Simulation summary

crystal; case; theory; remark; result
OH-terminated amorphous SiO2 (4.1 OH nm⁻²); "reaction O-H* + Co(iPr-amd)2 → O-Co(iPr-amd)* + HiPr-amd (Co(iPr-amd)2 = bis(N,N'-diisopropylacetamidinato)cobalt) at a full inhibitor layer of (dimethylamino)trimethylsilane (bound by SiMe3(NMe2) + H* → SiC3H9* + C2H7N; 2.8 per nm²), less one molecule per cell,, surface cell area 1.45 nm², p = 10 Pa"; transition-state theory on rev-vdW-DF2//r2SCAN+rVV10; "not checked against measurements; one patch of a glass that a learned potential made; the slab has a lower form; with estimated vibrations"; "log₁₀ of the net reaction rate per surface site (s⁻¹) at 150 °C, side reactions ignored -3.6; log₁₀ of the net reaction rate per surface site (s⁻¹) at 250 °C, side reactions ignored -3.9; log₁₀ of the net reaction rate per surface site (s⁻¹) at 350 °C, side reactions ignored -4.0"
a-HfO2 surface covered with fluorine at 6.7 atoms/nm²; "reaction [C6H6N]H* + Ru(EtCp)2 → [C6H6N]Ru(EtCp)* + EtCpH (Ru(EtCp)2 = bis(ethylcyclopentadienyl)ruthenium) at a full inhibitor layer of aniline (bound by aniline → aniline*; 3.3 per nm²), surface cell area 1.19 nm², p = 10 Pa"; transition-state theory on HSE06-D3(BJ)//r2SCAN+rVV10; "not checked against measurements; a higher saddle may lie on the way; a spectator ligand has slipped on or left its metal; one patch of a glass that a learned potential made; the slab has a lower form; with estimated vibrations"; "log₁₀ of the net reaction rate per surface site (s⁻¹) at 150 °C, side reactions ignored -47.5; log₁₀ of the net reaction rate per surface site (s⁻¹) at 250 °C, side reactions ignored -38.6; log₁₀ of the net reaction rate per surface site (s⁻¹) at 350 °C, side reactions ignored -32.6"
bare Cu(111); "(benzene)(1,3-cyclohexadiene)ruthenium adsorbed on a full inhibitor layer of aniline (bound by aniline → C6H6N* + ½ H2; 5.4 per nm²), 1.48 nm² cell"; optB88-vdW//r2SCAN+rVV10; not checked against measurements; non-dissociative adsorption energy (negative if bound) -0.61 eV
clean ruthenium (0001) surface; "reaction Ru(tmm)(CO)3 → Ru(tmm)(CO)2* + CO* (Ru(tmm)(CO)3 = tricarbonyl(trimethylenemethane)ruthenium) at a full inhibitor layer of benzoic acid (bound by PhCOOH → C7H5O2* + ½ H2; 1.9 per nm²), less one molecule per cell,, surface cell area 1.57 nm², p = 10 Pa"; transition-state theory on r2SCAN+rVV10; "not checked against measurements; from a constrained structure, not a true saddle; the product can fall back, so it assumes a further step that takes 1 s; with estimated vibrations"; "log₁₀ of the net reaction rate per surface site (s⁻¹) at 150 °C, side reactions ignored 1.2; log₁₀ of the net reaction rate per surface site (s⁻¹) at 250 °C, side reactions ignored 1.0; log₁₀ of the net reaction rate per surface site (s⁻¹) at 350 °C, side reactions ignored 0.8"